With r2SCAN+rVV10, we obtain for GeAs$_2$Se$_4$ in R-3m, #166 an elongation of the equilibrium morphology of 1, a flatness of the equilibrium crystal shape of 1.77, an area fraction of the dominant facet family in the Wulff shape of 39 %, a weighted surface energy of the Wulff shape of 0.257 J/m^2, an E$_{form}$ (5 nm NP) of -0.071 eV/atom and a sphericity (Wulff construction) of 0.89.
Calculations on Hf$_3$MgO in Cmcm, #63 with r2SCAN yield an elongation of the equilibrium morphology of 1.09, a flatness of the equilibrium crystal shape of 1.024, an area fraction of the dominant facet family in the Wulff shape of 31 %, a weighted surface energy of the Wulff shape of 1.67 J/m^2, an E$_{form}$ (5 nm NP) of -0.784 eV/atom and a sphericity (Wulff construction) of 0.95.
With r2SCAN+rVV10, we obtain for ordered CuGa$_{0.5}$Al$_{0.5}$Te$_2$ in I-4, #82 an elongation of the equilibrium morphology of 1.173, a flatness of the equilibrium crystal shape of 1, an area fraction of the dominant facet family in the Wulff shape of 43 %, a weighted surface energy of the Wulff shape of 0.54 J/m^2, an E$_{form}$ (5 nm NP) of -0.240 eV/atom and a sphericity (Wulff construction) of 0.93.
Calculations on Ba3Ta2S7 in I4/mmm with r2SCAN+rVV10 yield an elongation of the equilibrium morphology of 1, a flatness of the equilibrium crystal shape of 1.316, an area fraction of the dominant facet family in the Wulff shape of 39 %, a weighted surface energy of the Wulff shape of 0.63 J/m^2, an E$_{form}$ (5 nm NP) of -1.732 eV/atom and a sphericity (Wulff construction) of 0.89.
With r2SCAN, we obtain for CoMn$_3$Nb$_2$ in P6$_3$/mmc, #194 an elongation of the equilibrium morphology of 1.08, a flatness of the equilibrium crystal shape of 1, an area fraction of the dominant facet family in the Wulff shape of 33 %, a weighted surface energy of the Wulff shape of 2.40 J/m^2, an E$_{form}$ (5 nm NP) of 0.176 eV/atom and a sphericity (Wulff construction) of 0.97.
With r2SCAN, we obtain for Nb$_2$MnBa$_3$O$_9$ in P-3m1, #164 an elongation of the equilibrium morphology of 1, a flatness of the equilibrium crystal shape of 1.18, an area fraction of the dominant facet family in the Wulff shape of 50 %, a weighted surface energy of the Wulff shape of 0.97 J/m^2, an E$_{form}$ (5 nm NP) of -2.963 eV/atom and a sphericity (Wulff construction) of 0.937.
With r2SCAN, we obtain for TaTi$_5$N$_6$ in C2/m, #12 an elongation of the equilibrium morphology of 1.01, a flatness of the equilibrium crystal shape of 1, an area fraction of the dominant facet family in the Wulff shape of 67 %, a weighted surface energy of the Wulff shape of 1.46 J/m^2, an E$_{form}$ (5 nm NP) of -1.675 eV/atom and a sphericity (Wulff construction) of 0.81.
With r2SCAN+rVV10, we obtain for YTe in P6$_3$/mmc, #194 an elongation of the equilibrium morphology of 1.14, a flatness of the equilibrium crystal shape of 1, an area fraction of the dominant facet family in the Wulff shape of 51 %, a weighted surface energy of the Wulff shape of 0.85 J/m^2, an E$_{form}$ (5 nm NP) of -1.359 eV/atom and a sphericity (Wulff construction) of 0.94.
Calculations on SnHf$_2$ in I4/mcm, #140 with r2SCAN yield an elongation of the equilibrium morphology of 1, a flatness of the equilibrium crystal shape of 1.15, a weighted surface energy of the Wulff shape of 1.583 J/m^2, an E$_{form}$ (5 nm NP) of -0.061 eV/atom and a sphericity (Wulff construction) of 0.96.
Calculations on MnCoGa in I4mm with r2SCAN yield an elongation of the equilibrium morphology of 1, a flatness of the equilibrium crystal shape of 1.05, an area fraction of the dominant facet family in the Wulff shape of 39 %, a weighted surface energy of the Wulff shape of 1.667 J/m^2, an E$_{form}$ (5 nm NP) of -0.083 eV/atom and a sphericity (Wulff construction) of 0.92.
Calculations on ZnGeTeO6 in P312 with r2SCAN (remark: with most of the surface rearranged) yield an elongation of the equilibrium morphology of 1, a flatness of the equilibrium crystal shape of 2.16, an area fraction of the dominant facet family in the Wulff shape of 37 %, a weighted surface energy of the Wulff shape of 0.99 J/m^2, an E$_{form}$ (5 nm NP) of -1.341 eV/atom and a sphericity (Wulff construction) of 0.868.
Calculations on WC-type HfS with r2SCAN yield an elongation of the equilibrium morphology of 1, a flatness of the equilibrium crystal shape of 1.07, an area fraction of the dominant facet family in the Wulff shape of 34 %, a weighted surface energy of the Wulff shape of 1.764 J/m^2, an E$_{form}$ (5 nm NP) of -1.453 eV/atom and a sphericity (Wulff construction) of 0.96.
With r2SCAN+U, we obtain for clinopyroxene MnGeO$_3$ an elongation of the equilibrium morphology of 1.268, a flatness of the equilibrium crystal shape of 1.18, an area fraction of the dominant facet family in the Wulff shape of 44 %, a weighted surface energy of the Wulff shape of 0.86 J/m^2, an E$_{form}$ (5 nm NP) of -1.910 eV/atom and a sphericity (Wulff construction) of 0.89.
With r2SCAN+rVV10, we obtain for Hf4GaC2 in Cmcm an elongation of the equilibrium morphology of 1.01, a flatness of the equilibrium crystal shape of 1.05, an area fraction of the dominant facet family in the Wulff shape of 45.1 %, a weighted surface energy of the Wulff shape of 2.39 J/m^2, an E$_{form}$ (5 nm NP) of -0.548 eV/atom and a sphericity (Wulff construction) of 0.91.
With r2SCAN, we obtain for SrGeO3 in Pm-3m an elongation of the equilibrium morphology of 1, a flatness of the equilibrium crystal shape of 1, an area fraction of the dominant facet family in the Wulff shape of 100 %, a weighted surface energy of the Wulff shape of 1.004 J/m^2, an E$_{form}$ (5 nm NP) of -2.350 eV/atom and a sphericity (Wulff construction) of 0.95.
With r2SCAN, we obtain for MgSn2O5 in Cmcm an elongation of the equilibrium morphology of 1.04, a flatness of the equilibrium crystal shape of 1.44, an area fraction of the dominant facet family in the Wulff shape of 52 %, a weighted surface energy of the Wulff shape of 1.08 J/m^2, an E$_{form}$ (5 nm NP) of -1.975 eV/atom and a sphericity (Wulff construction) of 0.872.